## P3121 IrGe4(10-11) on Pm-3m NiAl(110)
r2SCAN+rVV10 results
work of separation: 2.14 J/m²
shortest distance across: 2.30 Å
contact potential: -0.28 eV

## Zn(0001) coating on Nb2O5(111)
r2SCAN+rVV10 results
remark: this method failed a lab check: a work of adhesion's change between two substrates
work of separation: 0.48 J/m²
work of adhesion (at most twice the metal's surface energy): 0.48 J/m²
contact angle: 99 degrees